{"compound": "Pb6SnS7", "space_group": "R-3m", "method": "PBEsol", "remark": "doubtful: it includes the strain energy of another functional's geometry", "formation energy [eV/atom]": -0.6}